Calculated properties

HSE06 ΔSCF on r2SCAN+rVV10 geometries predicts that an O atom (in AlClHO; bonded to H and Al; accepting an H bond from O) of the adsorbed product of the step O-AlCl2* + H2O → O-AlCl(OH)* + HCl (earlier: AlCl3 monomer binds at O-H and loses Cl as HCl) on α-cristobalite SiO$_{2}$(101) with 4.9 Q³ silanols/nm² (surface coverage 0.61 nm⁻²) (remark: its lab check passed, but had no case like this; the product may have lower forms) has an O 1s core-level binding energy (CLBE, from the surface's pre-adsorption vacuum level, aligned to one measured peak) of 538.00 eV and an O 1s binding energy shift relative to the substrate peak of 0.05 eV.